Calculated properties

HSE06 on r2SCAN geometries predicts that a Ga atom (bonded to 4 O at 1.82 to 1.87 Å) (the lower in coupling of 2 such) in amorphous phase of In-Ga-Zn-O with 3:2:1 cation stoichiometry (defect-free, melt-quenched sample 6) (remark: such values missed their lab check; a learned potential made the glass; the sign means little, as η is near 1) has a C_Q(⁷¹Ga) of 10.7 MHz. LC-ωPBE-D3(BJ)/SMD//B3LYP-D4 gives Ge-Si bond oxidation in SiGe (modeled as a Ge(OH)3-SiH3 cluster) by peracetic acid (PAA) in aqueous solution (3 additional explicit water molecules, 1 M etchant, stepwise oxidation) (remark: this method missed its lab check; ωB97M-V's barriers for Ge and SiGe are far above those from measured etch rates) a Gibbs free energy barrier at 25 °C (largest rise from the reactants or any preceding minimum) of 77.4 kJ/mol and a common logarithm of the transition-state theory (TST) rate per bond per second in 1 molar etchant at 25 °C of -0.8. rev-vdW-DF2 predicts that Al(N(CH3)2)(CH3) adsorbed on Al-terminated Al3Ti(110) precovered with 8.6 C per nm² (1.4 nm² cell) (remark: the surface itself rearranges; the layer rearranges into a lower form than its reference; the layer has a lower arrangement that the search missed; may include a further rebuilding of the surface) has an adsorbate net charge from Bader charge analysis of 0.64 e and a highest harmonic wavenumber of the adsorbate of 2997 cm^-1. PBEsol gives the band of the antisymmetric Hf-O stretch of O bonded to C and two Hf (mixed with the symmetric Hf-O stretch of OH bonded to two Hf; one mode per cell) at the reacting site after the step O-H* + Hf(OMe)4 → O-Hf(OMe)3* + MeOH on hydroxylated m-HfO2(-111) with 2.3 terminal and 2.3 bridging OH groups per nm² (1.3 nm² supercell) (remark: not checked against measurements; the product may have lower forms; less sure, as it couples to atoms that were held) an infrared band strength per cell for out-of-plane polarisation of 11 km/mol.